Computed values

When ordered Ga1.5Al0.5NAs (space group Cmm2) is calculated with DFT (PBEsol), the cell length a is 7.113 Å, the b-axis length is 7.187 Å, the c-axis length is 5.075 Å, the density ρ is 5.300 g/cm^3, the mean nearest-neighbour (NN) spacing is 2.100 Å and the shortest Ga–neighbor distance in the first coordination shell is 2.065 Å.
When SrSi2 (space group P-3m1) is calculated with PET-OMAD-S (machine-learned potential) (remark: without LO-TO splitting), the highest Γ-point phonon frequency is 426 cm-1.